MoBeB (Cmcm) | DFT (r2SCAN) | enthalpy of formation -0.1 eV/atom